DFT results

Au2Li7N3 in R-3m, #166 by r²SCAN → quadrupole resonance frequency of ⁷Li 0.262 MHz, quadrupole coupling of ⁷Li 0.524 MHz